Calculated properties

WC predicts that Na2H4GaO4Cl [No. 129] has a theoretical smallest direct gap of 4.172 eV. DFT-r2SCAN gives Ba3HfGeO7 [No. 107] a theoretical smallest direct gap of 3.338 eV.